Calculated properties

At the DFT-LDA level, the B1 CdTe(110) surface (slab thickness = 8.6 Å) shows a density of states within about 0.2 eV of the Fermi level of 0.227 states/eV per atom.
At the DFT (PBE) level, an Ag_Cu center (site 1 of 4) in LiCu₃In₂ (No. 164) (16.7% Ag-doped) shows a density of states within about 0.4 eV of the Fermi level of 0.381 states/eV per atom.